First-principles data

formula  space group  case  theory  remark  result
UGaGe  Cc  -  DFT (r2SCAN)  the crystal is unstable  energy released on reaction with ice 3.92 eV per molecule
uranium diarsenide (UAs2)  P4/nmm  -  DFT (r2SCAN)  -  energy released on reaction with ice 1.29 eV per molecule
UPS  I4mm  -  DFT (r2SCAN)  -  energy released on reaction with ice 0.83 eV per molecule
UMoC2  Pnma  species: ice, start: crystal  DFT (PBE)  -  energy released on reaction with ice 1.87 eV per molecule; first-step mass uptake from ice 10.1 %
UNi4B  P6/mmm  -  DFT (r2SCAN)  -  energy released on reaction with ice 2.67 eV per molecule
UMnB4  Pbam  -  DFT (r2SCAN)  the crystal is unstable  energy released on reaction with ice 2.69 eV per molecule
UAsN  P4/nmm  -  DFT (r2SCAN)  -  energy released on reaction with ice 1.11 eV per molecule
U3GeN4  P4/mmm  -  DFT (r2SCAN)  the crystal is unstable  energy released on reaction with ice 2.42 eV per molecule
UFeB4  Cmmm  -  DFT (r2SCAN)  -  energy released on reaction with ice 2.19 eV per molecule